Simulation summary

C15 ZrCo2 (space group Fd-3m), Y substituting for Zr, 1 in 8 by DFT (r2SCAN) => substitution energy E_sub 0.71 eV
MgCd6ZnSe8 (space group P-42m), Te substituting for Se (next to 3 Cd and 1 Mg), 1 in 16 by MACE-MPA-0 (machine-learned potential) => substitution energy E_sub 0.51 eV